Simulation summary

Crystal; System; Method; Remark; Mo-Mo bond length (min) [Å]; Longest Mo–Mo bond length [Å]; Minimum Mo–C bond distance to the adsorbed species [Å]; d_max(Mo–C_ads) [Å]; Mo–Mg(ads) bond length [Å]
clean Mo(110) surface; "surface Mo atom (bonded to 10 Mo, and to 2 C and Mg of the adsorbate; 0.1 Å above the adsorbate-free surface's top heavy atom; one of 2 alike) beside intact adsorbed MgCp2, adsorbate coverage of 0.89 per nm²"; r2SCAN+rVV10; partly dissociated, with a bond stretched by over 18%; 2.68; 3.25; 2.44; 2.55; 2.97